a-InGaZnO$_{4}$ cooled at a rate of 270 × 10¹² K/s, O atom (bonded to 2 In and 2 Zn; 3.37 Å from the defect) at an O vacancy holding one H (charge +1; as H on metal; the missing O was bonded to 2 In and 1 Zn; nearest metals Zn at 1.9 Å, In at 2.1 Å, In at 2.3 Å, Ga at 3.2 Å and Ga at 3.3 Å) / r2SCAN (remark: such values missed their lab check; a learned potential made the glass) / ¹⁷O quadrupolar coupling constant C_Q 2.93 MHz / EFG asymmetry parameter η 0.71